Computed values

NbTaN [P4/nmm] by PBEsol -> elastic constant C33 412.2 GPa, elastic constant C44 92.32 GPa, Drude plasma energy (mean over directions) 5.371 eV, Drude plasma energy (in the basal plane) 6.241 eV, Drude plasma energy (along c) 2.942 eV, resistivity times mean free path, ρλ (mean over directions) 9.201 10⁻¹⁶ Ω m²
Li2CaGeO4 [I-42m], +1.5% biaxial strain in the (001) plane by PBEsol -> elastic constant C33 97.74 GPa, elastic constant C44 52.65 GPa, energy relative to the unstrained cell 2.488 meV/atom, mean in-plane stress, positive in tension 2.489 GPa, Poisson's ratio (Hill average) 0.261, longitudinal speed of sound in a polycrystal 6.472 km/s